First-principles data

rhombohedral tantalum gallium boride (Ta2GaB) (R3m, #160) (at the lattice parameters of Ta2GaC) was studied in HSE06, where its theoretical bandgap equals 0.00 eV.